Calculated properties

Ge2Si7C3 (#8)
functional: hybrid DFT (HSE06)
calculated band gap: 0.00 eV

MnRaSbF (#129), (100) surface, 4.5 Å thick film
functional: DFT-PBEsol
remark: not the ground state
surface energy: 0.56 J/m2